Computed values

r2SCAN+rVV10 gives the LaYO3(100) [Pnma]/SnS(100) [Pnma] interface a work of separation of 0.70 J/m2, a shortest nearest-neighbor distance across the interface of 2.20 angstrom and an interface dipole of -0.89 eV.
r2SCAN+rVV10 with HSE06 band edges predicts that the BaSiN2(010) [Cmce]/GaN(110) [F-43m] heterojunction has a valence band offset of BaSiN2 with respect to GaN of 0.02 eV and a conduction band offset of BaSiN2 with respect to GaN of 1.16 eV.
r2SCAN+rVV10 gives the CaI2(0001) [P-3m1]/InGaP2(100) [P-4m2] [zincblende (110)] interface a work of separation of 0.21 J/m2, a shortest nearest-neighbor distance across the interface of 3.58 angstrom and an interface dipole of -0.39 eV.
HSE06+SOC gives the CdSSe (Se content 56.25%)–Hg0.5625Cd0.4375Se0.9375Te0.0625 heterointerface, strained to GaSb (001) a conduction band offset of Hg0.5625Cd0.4375Se0.9375Te0.0625 with respect to CdS0.4375Se0.5625 of -0.718 eV, a valence band offset of CdS0.4375Se0.5625 with respect to Hg0.5625Cd0.4375Se0.9375Te0.0625 of -0.513 eV, a theoretical band gap of CdS0.4375Se0.5625 of 1.574 eV and a theoretical band gap of Hg0.5625Cd0.4375Se0.9375Te0.0625 of 0.343 eV.
DFT-r2SCAN gives the B-for-Al or B-for-In substitution at the heterointerface of In0.5Al0.5As on (001)-oriented InP (0.72×10¹⁴ cm⁻²) an energy of segregation to the interface from within InP of -0.08 eV, an energy of segregation to the interface from within In0.5Al0.5As of -0.36 eV and a change in the band offsets of In0.5Al0.5As relative to InP of 0.00 eV.
r2SCAN+rVV10 predicts that the WC(11-20) [P-6m2]/SiO2(101) [P41212] interface has a shortest nearest-neighbor distance across the interface of 2.06 angstrom and an interface dipole of -2.52 eV.
DFT-r2SCAN predicts that crystalline HfZr deposited on a-ZrO2, interfacial oxygen 4.5 nm⁻² (remark: a learned potential made the glass; this method failed its lab check) has an effective work function of the metal on the dielectric of 3.521 eV.
DFT-r2SCAN predicts that Ge in place of Si at the interface of TiN(111) on Si(111) (1.95×10¹⁴ per cm²) (remark: an idealized interface; this method failed its lab check) has a relative energy when substituting for Si in the bulk-like region of Si (main interface site = 0) of 0.03 eV, an energy change on moving the solute from the main interface site to a substitutional site in the 6th Si atomic layer of 0.01 eV, a site energy when replacing a host atom in the third silicon atomic layer, with the main interface site taken as zero of 0.00 eV and an energy difference ΔE for Si-site substitution in the first Si atomic layer, measured from the main interface site of 0.14 eV.
DFT-HSE06 gives La dopant on the interfacial Ni site of the NiSi(001)/Si(001) contact (1.12×10¹⁴ cm⁻²) (remark: another sort of site lies lower; the contact is strongly strained; an idealized interface; the same calculation in r2SCAN failed its lab check) an energy at an interstitial site in the interface with respect to the main interfacial site of -0.29 eV, an energy of the dopant on an interfacial Ni site with respect to the main interface site of 0.00 eV and a dopant energy on the Ni sublattice deep inside NiSi, relative to the primary interface site of 4.37 eV.
HSE06+SOC predicts that the InAlAs (In content 18.75%)–AlP heterointerface, strained to GaAs (001) has a conduction band offset of AlP with respect to In0.1875Al0.8125As of -0.492 eV, a valence band offset of In0.1875Al0.8125As with respect to AlP of 0.530 eV, a theoretical band gap of In0.1875Al0.8125As of 1.848 eV and a theoretical band gap of AlP of 1.886 eV.
r2SCAN+rVV10 gives Ru(0001) in contact with TiO2(101) (rutile type) (remark: this method failed a lab check: a work of adhesion's change between two substrates) a work of separation of 1.74 J/m2, a work of adhesion Wad (at most 2γ_metal) of 1.74 J/m2 and a Young–Dupré contact angle of 118 degrees.
r2SCAN with hybrid band edges gives a film of a-Ta0.9Sr0.1O2.35 on GaAs (remark: a learned potential made the glass; this method failed its lab check) a conduction band discontinuity (Ta0.9Sr0.1O2.35 relative to GaAs) of 1.074 eV and a valence band discontinuity (barrier for holes) of 3.429 eV.
r2SCAN+rVV10 with HSE06 band edges gives a PdCoO2(0001) [R-3m] contact to Si3Ge(210) [P-4m2] [diamond structure (310)] (remark: this method failed a lab check: a barrier's change between two metals on one substrate) an n-type SBH of 0.45 eV and a p-type SBH of 0.37 eV.
HSE06+SOC gives the In0.0625Al0.3125Ga0.625N–AlN heterointerface, strained to AlN (0001) (remark: this method failed a lab check: barrier for holes) a valence band offset of In0.0625Al0.3125Ga0.625N with respect to AlN of 0.810 eV.
r2SCAN+rVV10 gives the Nb5Se4(110) [I4/m]/TiAl(001) [P4/mmm] interface a work of separation of 2.83 J/m2, a shortest nearest-neighbor distance across the interface of 2.51 angstrom and a ΔΦ (Nb5Se4 relative to TiAl) of -0.96 eV.
r2SCAN+rVV10 gives the FeNi3(100) [Pm-3m]/MgSc2S4(100) [Fd-3m] interface a shortest nearest-neighbor distance across the interface of 2.18 angstrom and an interface dipole of -0.45 eV.
r2SCAN with HSE06 band edges predicts that crystalline Os3Ta deposited on a-HfO2, interfacial oxygen 2 nm⁻² (remark: a learned potential made the glass; doubtful) has a p-type SBH of 3.311 eV.
HSE06+SOC gives the GaP–AlGaP (Al content 12.5%) heterointerface, strained to GaP (110) a conduction band offset of Al0.125Ga0.875P with respect to GaP of -0.063 eV, a valence band offset of GaP with respect to Al0.125Ga0.875P of 0.071 eV, a theoretical band gap of GaP of 2.218 eV and a theoretical band gap of Al0.125Ga0.875P of 2.226 eV.
DFT-r2SCAN predicts that In_Si substitutional impurity at the NiSi(100)∥Si(111) interface (0.65×10¹⁴ cm⁻²) (remark: an idealized interface; this method failed its lab check) has a ΔSBH for electrons (doped − undoped) of 0.02 eV.
DFT-r2SCAN gives Os3Ta deposited on a-ZrO2 (remark: a learned potential made the glass; this method failed a lab check: effective work function on HfO₂) an effective work function of the metal on the dielectric of 4.266 eV.
r2SCAN+rVV10 gives Pt(111) in contact with orthorhombic perovskite-structured CaZrO3(001) (remark: this method failed a lab check: a work of adhesion's change between two substrates) a work of separation of 1.40 J/m2, a work of adhesion Wad (at most 2γ_metal) of 1.40 J/m2 and a Young–Dupré contact angle of 110 degrees.
r2SCAN+rVV10 predicts that the WC(10-10) [P-6m2]/ZnGeAs2(100) [I-42d] interface has a shortest nearest-neighbor distance across the interface of 1.95 angstrom and an interface dipole of 0.99 eV.
DFT-r2SCAN gives crystalline MoTi deposited on a-ZrO2, interfacial oxygen 7 nm⁻² (remark: a learned potential made the glass) a metal work function after separation from the dielectric of 4.199 eV and an unrelaxed work of adhesion of 3.500 J/m2.
DFT-r2SCAN gives largely disordered SrTa deposited on a-HfO2, interfacial oxygen 2 nm⁻² (remark: a learned potential made the glass; this method failed its lab check) an effective work function of the metal on the dielectric of 3.286 eV.
r2SCAN+rVV10 gives the AlAs(110) [F-43m]/CdS(110) [F-43m] heterojunction a valence band offset of AlAs with respect to CdS of 0.80 eV.
r2SCAN+rVV10 predicts that ML PtS2 in contact with Nb2CS2 has a rigid work of separation of 0.282 J/m2, a monolayer–substrate separation of 3.237 angstrom, a work function Φ of the contact of 5.945 eV and a shift of the vacuum level caused by the 2D overlayer of -0.145 eV.
r2SCAN+rVV10 predicts that the SiB3(010) [Imma]/BaF2(110) [Fm-3m] interface has a work of separation of 0.84 J/m2, a shortest nearest-neighbor distance across the interface of 1.80 angstrom and an interface dipole of 3.68 eV.
r2SCAN+rVV10 predicts that the TaO2(100) [P42/mnm]/CdS(110) [F-43m] interface (remark: this method failed a lab check: work of separation) has a work of separation of 0.36 J/m2.
HSE06+SOC predicts that the CdSTe (Te content 31.25%)–CdS0.1875Se0.5Te0.3125 heterointerface, strained to CdS0.625Te0.375 (001) has a conduction band offset of CdS0.1875Se0.5Te0.3125 with respect to CdS0.6875Te0.3125 of -0.030 eV, a valence band offset of CdS0.6875Te0.3125 with respect to CdS0.1875Se0.5Te0.3125 of -0.066 eV, a theoretical band gap of CdS0.6875Te0.3125 of 1.297 eV and a theoretical band gap of CdS0.1875Se0.5Te0.3125 of 1.202 eV.
r2SCAN with HSE06 band edges predicts that the TaSi2–CdSe(000-1) interface (remark: this method failed a lab check: a barrier's change between two contacts on one III–V crystal; this method failed a lab check: a barrier's change between two nitrides or other such compounds on Si or Ge) has an n-type SBH of -0.11 eV and a p-type SBH of 1.53 eV.
r2SCAN+rVV10 with HSE06 band edges gives the Gd3GaO6(110) [Cmc21]/BiOF(001) [P4/nmm] heterojunction (remark: 4f levels left out) a valence band offset of Gd3GaO6 with respect to BiOF of 0.71 eV.
r2SCAN+rVV10 predicts that the PrMg(110) [Pm-3m]/In6S7(101) [P21/m] interface (remark: this method failed a lab check: work of separation) has a work of separation of 1.83 J/m2.